trigonal TaSeTe (P3m1, trigonal) / r2SCAN+D3(BJ) / electronic density of states near the Fermi level (within about 0.2 eV): 0.598 states/eV per atom / average Fermi velocity: 4.808 10⁵ m/s
YSc2Cu (Cmcm), (110) surface, 8.5 Å film / mBEEF / electronic density of states near the Fermi level (within about 0.2 eV): 1.322 states/eV per atom
trigonal Fe₃La₂ (P3̄m1, trigonal) / HSE06 hybrid DFT / electronic density of states near the Fermi level (within about 0.2 eV): 0.832 states/eV per atom / spin polarisation of the electronic states near the Fermi level: -38.69 % / largest local spin magnetic moment μ_spin: 2.720 Bohr magnetons
(110)-oriented cubic RhLaBa₂O₆ surface (Fm3̄m, cubic), 9.0-Å-thick slab / r2SCAN+D3(BJ) / electronic density of states near the Fermi level (within about 0.2 eV): 0.237 states/eV per atom / spin polarisation of the electronic states near the Fermi level: -99.94 % / largest local spin magnetic moment μ_spin: 1.062 Bohr magnetons